First-principles data

SnNbVS6 [Cm, monoclinic], two-dimensional (2D) nanosheet, number of layers: 2
functional: rev-vdW-DF2
mean density of states in a window of roughly ±0.2 eV centred on EF: 0.443 states/eV per atom
near-EF spin polarization: 15.64 %
maximum spin magnetic moment on a single atom: 0.786 Bohr magnetons

Li3Bi (trilithium bismuthide), (0001) slab, thickness ≈ 8 Å, K substituted for the outermost Li
functional: r2SCAN meta-GGA
mean density of states in a window of roughly ±0.2 eV centred on EF: 0.199 states/eV per atom

HfNi2Sb(10-10) slab [P63/mmc, hexagonal], 3.7 Å thin film
functional: GGA-PBE
mean density of states in a window of roughly ±0.2 eV centred on EF: 1.073 states/eV per atom

TiPdSi2 [Pmn21], (100) surface, 3.9 Å film
functional: GGA-PBEsol
mean density of states in a window of roughly ±0.2 eV centred on EF: 0.684 states/eV per atom

1T-titanium(IV) selenide
functional: LDA (VWN)+SOC
mean density of states in a window of roughly ±0.2 eV centred on EF: 0.330 states/eV per atom
average Fermi velocity: 4.144 10⁵ m/s

Ti2SiGe [P-6m2], (010) surface, 3.5 Å film
functional: r2SCAN meta-GGA
remark: doubtful
mean density of states in a window of roughly ±0.2 eV centred on EF: 0.375 states/eV per atom

InGaAsSb [P3m1]
functional: PBE+D3
mean density of states in a window of roughly ±0.2 eV centred on EF: 0.103 states/eV per atom

Nb2RuPt [P4/mmm, tetragonal]
functional: DFT-LDA
mean density of states in a window of roughly ±0.2 eV centred on EF: 0.764 states/eV per atom
average Fermi velocity: 4.522 10⁵ m/s

IrCo [R-3m], (11-20) surface, 9.2 Å film
functional: DFT-LDA
mean density of states in a window of roughly ±0.2 eV centred on EF: 1.548 states/eV per atom
near-EF spin polarization: -9.58 %
maximum spin magnetic moment on a single atom: 1.510 Bohr magnetons

CoNi2Cu3 [Pmmm], (110) surface, 6.2 Å film
functional: GGA-PBEsol
mean density of states in a window of roughly ±0.2 eV centred on EF: 0.966 states/eV per atom
near-EF spin polarization: -63.42 %
maximum spin magnetic moment on a single atom: 1.796 Bohr magnetons

In (indium metal), (10-11) slab, thickness ≈ 12 Å, Sn substituted for the outermost In
functional: r²SCAN+rVV10
mean density of states in a window of roughly ±0.2 eV centred on EF: 0.427 states/eV per atom

Zr2N(100) slab [P42/mnm, tetragonal], 5.4 Å thin film
functional: GGA-PBEsol
mean density of states in a window of roughly ±0.2 eV centred on EF: 1.295 states/eV per atom

Ni2TlS2(101) slab [I4/mmm, tetragonal], 7.1 Å thin film
functional: GGA-PBEsol
mean density of states in a window of roughly ±0.2 eV centred on EF: 0.956 states/eV per atom

NiH [Fm-3m], (001) surface, 5.5 Å film
functional: GGA-PBEsol
remark: doubtful
mean density of states in a window of roughly ±0.2 eV centred on EF: 0.590 states/eV per atom

CaMnSi(100) slab [P4/nmm, tetragonal], 3.9 Å thin film
functional: GGA-PBE
mean density of states in a window of roughly ±0.2 eV centred on EF: 0.863 states/eV per atom
near-EF spin polarization: -15.00 %
maximum spin magnetic moment on a single atom: 3.120 Bohr magnetons

TaSe2 [P63/mmc], sheet, 1 layer
functional: optB86b-vdW
mean density of states in a window of roughly ±0.2 eV centred on EF: 0.816 states/eV per atom

TaReSi4(100) slab [C2/m, monoclinic], 7.9 Å thin film
functional: vdW-DF2
mean density of states in a window of roughly ±0.2 eV centred on EF: 0.569 states/eV per atom

TiZrCN [P4/mmm], (110) surface, 11.2 Å film
functional: GGA-PBEsol
mean density of states in a window of roughly ±0.2 eV centred on EF: 0.357 states/eV per atom

Ba2N [R-3m], (11-20) surface, 3.9 Å film
functional: r2SCAN meta-GGA
mean density of states in a window of roughly ±0.2 eV centred on EF: 0.526 states/eV per atom

CuFe(11-20) slab [R-3m, rhombohedral], 7.4 Å thin film
functional: GGA-PBEsol
mean density of states in a window of roughly ±0.2 eV centred on EF: 0.854 states/eV per atom
near-EF spin polarization: -51.91 %
maximum spin magnetic moment on a single atom: 2.797 Bohr magnetons

MoN (molybdenum mononitride) [P63/mmc, hexagonal], (10-10) facet, 7.4 Å thin film
functional: r²SCAN+D3(BJ)-ATM
mean density of states in a window of roughly ±0.2 eV centred on EF: 0.571 states/eV per atom

CoSi2 (cobalt disilicide), (111) slab, thickness ≈ 9 Å, Cu substituted for the outermost Si
functional: GGA-PBE
mean density of states in a window of roughly ±0.2 eV centred on EF: 0.356 states/eV per atom

Hf2ReZn(110) slab [Fm-3m, cubic], 6.9 Å thin film
functional: GGA-PBEsol
mean density of states in a window of roughly ±0.2 eV centred on EF: 0.699 states/eV per atom

ordered In0.5Ga0.5Sb(010) slab [Cm, monoclinic], 5.8 Å thin film
functional: GGA-PBE
remark: doubtful
mean density of states in a window of roughly ±0.2 eV centred on EF: 0.409 states/eV per atom